[r2SCAN] In₂Ga₃N₅ in R3m: cell volume per atom = 13.0 A^3/atom
[SevenNet-0 (machine-learned potential)] LaZnAsO in R3̄m: cell volume per atom = 19.9 A^3/atom
[MACE-MPA-0 (machine-learned potential)] La3Y3Zn3AlIn2 in Imm2: cell volume per atom = 26.4 A^3/atom
[PET-OMAD-S (machine-learned potential)] HfSSe in Pnma: cell volume per atom = 20.5 A^3/atom
[r2SCAN] Ge₃Si in R3m: cell volume per atom = 22.0 A^3/atom
[HSE06] RbCd4P2Sb in R-3m: cell volume per atom = 27.7 A^3/atom
[MACE-MPA-0 (machine-learned potential)] ScZrGa₄ in F4̄3m: cell volume per atom = 17.4 A^3/atom
[HSE06] BeCuF₄ in P2₁/c: cell volume per atom = 9.6 A^3/atom